{"formula": "BiSbSTe2", "case": "sheet, two layers, turned 180°, Te over Te", "xc": "r2SCAN+D3(BJ)", "calculated band gap [eV]": 0.70}
{"formula": "InAlPBr", "sg": "Pm", "case": "2/2 SL", "xc": "PBE+D3", "mean electronic relative permittivity": 11.04}